Simulation summary

## dissociation of adsorbed HCOOH into adsorbed CHOH and O on Cl-precovered Mo(110) (8.9 Cl atoms per nm²), slab area 1.12 × 10⁻¹⁴ cm² per cell
harmonic transition-state theory on optB88-vdW//rev-vdW-DF2 results
remark: the same calculation in rev-vdW-DF2 missed its lab check on clean surfaces' barriers; the layer rearranges into a higher form than its reference, and a lower one may exist; any barrier to entering the layer is left out
base-10 logarithm of the reaction probability per incident gas molecule at 300 °C, if not blocked by the layer: -7.8

## surface reaction CH3OH(ads) → CH3O(ads) + H(ads) on Ru(0001) precovered with 1.3 ethylcyclopentadienyl groups per nm², slab area 1.59 × 10⁻¹⁴ cm² per cell
harmonic transition-state theory on RPBE//rev-vdW-DF2 results
remark: any barrier to entering the layer is left out
base-10 logarithm of the reaction probability per incident gas molecule at 300 °C, if not blocked by the layer: -9.6